1. BeP2Sn (space group I-42d, No. 122): GGA-PBE hole mass (harmonic mean over directions) 0.232 m_e, shear modulus (Hill average) 50.55 GPa, Young's modulus (Hill average) 123.2 GPa, elastic constant C11 122.2 GPa, elastic constant C12 49.47 GPa, elastic constant C13 47.74 GPa
2. AlGa2InO6 (space group R3, No. 146): LDA hole mass (harmonic mean over directions) 1.607 m_e, shear modulus (Hill average) 100.3 GPa, Young's modulus (Hill average) 260.9 GPa, elastic constant C11 397.3 GPa, elastic constant C12 176.8 GPa, elastic constant C13 126.6 GPa